When oxygen vacancy near the a-La₂O₃/a-SiO₂ interface (1.8 Å into the amorphous La2O3 from interface 1, at a site bonded to 4 La) is calculated with HSE06 (remark: one site in one model; a metastable level; the glass itself may hold the carrier; the defect moves or rebonds away from this site; a nearby site is lower; a lower state of another sort isn't counted; not converged with the cell's size; a lower structure may be missing; this method missed its lab check; includes rebonding), the vertical level above valence band of amorphous La2O3 (charge +2 to +1) is 4.90 eV, the vertical level above valence band of amorphous La2O3 (charge +1 to +2) is 2.33 eV and the mass-weighted displacement ΔQ between the charge states (+2/+1) is 22.0 amu^½ Å.